Computed values

In₃GaSe₃S [R3m], at 1 gigapascals | rVV10 | atomic volume 28 Å³ per atom
InPS₃ [Immm] | DFT-r2SCAN | ε_∞ (isotropic average) 6.167 | n_∞ (orientational average) 2.483
YLi₄Ag [F-43m] | DFT-r2SCAN | atomic volume 19 Å³ per atom
In2AlGaS4 [C2] | MACE-MPA-0 (machine-learned potential) | atomic volume 27 Å³ per atom
MgLu₂RhO₆ [R-3] | DFT-HSE06 | maximum local spin moment 0.632 Bohr magnetons
NiRu3Cu8 [P-3m1] | PET-OMat-S (machine-learned potential) | isotropic shear modulus μ (Hill approximation) 66.88 GPa | VRH Young's modulus 177.6 GPa | elastic tensor component C11 296.4 GPa | elastic tensor component C12 136.5 GPa | elastic tensor component C13 97.45 GPa | elastic tensor component C33 292.2 GPa
In₃NAs₂ [Imm2] | DFT-r2SCAN | atomic volume 23 Å³ per atom
Cd₅Sn₃Se₈ [R-3m] | DFT (LDA) | atomic volume 23 Å³ per atom
HfZrV₂Ge₂ [I4mm] | DFT-PBEsol (remark: without LO-TO splitting) | highest-frequency Γ mode without LO–TO splitting 293 cm-1
BSi₂As [I-42d], (001) biaxial strain, ε = +0.75% | DFT-r2SCAN | atomic volume 16 Å³ per atom
Ba₄N₂HI [R-3m], [0001] axis strained uniaxially by +2.25% | PET-MAD-S 1.6 (machine-learned potential) | atomic volume 28 Å³ per atom
Zn₄SeS₂Te [I-4], (100) biaxial strain, ε = +1% | Stillinger-Weber (force field) | atomic volume 23 Å³ per atom
IrRu [C2/m] | PBEsol+DMFT | largest long-lived d-shell local moment in the paramagnetic state 0.111 Bohr magnetons | highest instantaneous on-site magnetic moment of the d electrons 1.579 Bohr magnetons | m*/m_band 1.107
B3N2P [I-4m2], at 9 GPa | DFT-PBEsol (remark: without LO-TO splitting) | highest-frequency Γ mode without LO–TO splitting 1065 cm-1
NbZn₂Si [P4/mmm] | DFT-PBEsol | elastic tensor component C13 124.0 GPa | elastic tensor component C33 167.6 GPa | elastic tensor component C44 83.22 GPa | intraband plasma frequency ω_p (isotropic average) 5.992 eV | ω_p (basal plane) 6.425 eV | Drude ħω_p (c-axis component) 5.016 eV
Al₄GaNAs₄ [I-4] | GFN1-xTB (tight binding) | incompressibility 70 GPa